DFT-r2SCAN gives a (100) slab of Ni3Al2 (Fdd2, #43) (4.2 Å film) a work function of 4.75 eV.
HISS gives a (110) slab of SrY4In5 (P4/mmm, #123) (5.3 Å film) a work function of 3.47 eV.
PBEsol+D3(BJ) gives a (0001) slab of Cu3In (P63/mmc, #194) (8.6 Å film) a work function of 4.64 eV.
DFT-r2SCAN predicts that a (001) slab of Sc5GeS4 (I4/m, #87) (10.4 Å film) has a work function of 3.07 eV.
DFT-PBEsol gives a (11-20) slab of TiNb3CN3 (R3m, #160) (7.7 Å film) a work function of 3.69 eV.
optPBE-vdW predicts that the (001) surface of Pt2NiCu3 (I41/amd) (5.5 Å film) has a work function of 5.43 eV.
DFT-PBEsol gives a (110) slab of Mg4Pd5Bi (P4/mmm, #123) (9.1 Å film) a work function of 4.15 eV.
DFT (LDA) gives a (100) slab of MgZnGa (C2/m, #12) (11.3 Å film) a work function of 3.89 eV.
WC gives a (10-10) slab of SrPt2Ge (P63/mmc, #194) (3.8 Å film) a work function of 3.98 eV.
DFT-HSE06 gives the (100) surface of Ir3Zn (I4/mmm) (7.6 Å film) a work function of 5.17 eV.
HSE03 predicts that a (100) slab of Pd4Au5 (I4/mmm, #139) (4.3 Å film) has a work function of 4.84 eV.
DFT-HSE06 gives a (110) slab of AgCu2Zn3 (P4/mmm, #123) (8.0 Å film) a work function of 4.44 eV.
DFT-r2SCAN predicts that a sheet of TaSnPt2Se8 (Pm, #6) (1 layer) has a work function of 5.07 eV.
DFT-PBEsol predicts that a (110) slab of SrAuAg (Pnma, #62) (6.0 Å film) has a work function of 3.52 eV.
TM gives a (11-20) slab of LaPd2Ga (R-3m, #166) (4.4 Å film) a work function of 3.81 eV.
DFT (LDA) predicts that a (11-20) slab of Ag6Al (R-3, #148) (7.6 Å film) has a work function of 4.35 eV.
vdW-DF3-opt1 gives a (110) film of HfAuCuIn (about 9 Å thick, with Ag for the outermost Cu) a work function of 4.80 eV.
DFT-PBEsol gives a (10-10) slab of TiCu2Al (P63/mmc, #194) (3.5 Å film) a work function of 3.91 eV.
r2SCAN+SOC predicts that a (010) slab of Sr2AuCu (P21/m, #11) (8.9 Å film) has a work function of 2.74 eV.
rMS-RPBEl gives a (001) slab of La3GeS2 (Immm, #71) (12.5 Å film) a work function of 1.89 eV.
DFT-PBEsol predicts that a (100) slab of Zr5FePt2 (Pbam, #55) (3.6 Å film) has a work function of 3.18 eV.
DFT-PBEsol gives a (11-20) film of La2Zr3Zn2 (about 8 Å thick (on the ordered crystal's own axes), with Y for the outermost La) a work function of 3.57 eV.
DFT-PBEsol gives a (100) slab of Co2Pt5Ni3 (C2/m, #12) (16.3 Å film) a work function of 4.94 eV.
HISS gives a (001) slab of Nb5In2 (C2/m, #12) (14.7 Å film) a work function of 3.80 eV.
DFT-PBEsol predicts that a (010) slab of Mg5VRh6 (Cmmm, #65) (19.4 Å film) has a work function of 3.99 eV.
DFT-HSE06 predicts that a (10-10) slab of La3Pt2NiSn3 (P-62m, #189) (19.7 Å film) has a work function of 2.81 eV.
DFT-PBEsol gives a (100) film of Pt4Ni4Ga (about 8 Å thick (on the ordered crystal's own axes), with Au for the outermost Ni) a work function of 5.20 eV.
DFT-r2SCAN gives a (0001) film of Ca2Mg4Zn (about 15 Å thick (on the ordered crystal's own axes), with Ag for the outermost Mg) a work function of 3.98 eV.
MGGAC predicts that the (311) surface of AuIn2 (Fm-3m) (5.9 Å film) has a work function of 4.32 eV.
r2SCAN+D3(BJ)-ATM predicts that a (10-11) slab of α2-trititanium aluminide (13.5 Å film) has a work function of 3.98 eV.
r2SCAN+SOC gives a (100) slab of ZrS (zirconium monosulfide) (P4/nmm, #129) (5.4 Å film) a work function of 3.39 eV.
HSE12 predicts that the (10-10) surface of TiTaAl (P63/mmc) (15.8 Å film) has a work function of 3.96 eV.